Calculated properties

Formula	Space group	Case	Functional	Result
AgNaSe	P4/nmm, tetragonal	neutral Na-site vacancy, 24 atoms per supercell	LDA	average nearest-neighbor outward relaxation at the defect site -0.015 angstrom; largest host-atom relaxation distance 0.065 angstrom
ordered KCl0.5Br0.5	R-3m, rhombohedral	(10-10) surface plane, 3.8-Å-thick slab	HSE06@PBE	electron affinity χ 1.9 eV